Simulation summary

| crystal | space group | theory | magnetic moment [μB/atom] |
|---|---|---|---|
| V2SiO5 | No. 70 | r2SCAN+U | 0.0 |